Calculations on W substituting for Mo (site 2 of 4) in Mo9Pt2Ag (space group P2/m) (1 in 18) with r2SCAN+rVV10+SOC yield a density of states within about 0.4 eV of the Fermi level of 0.744 states/eV per atom.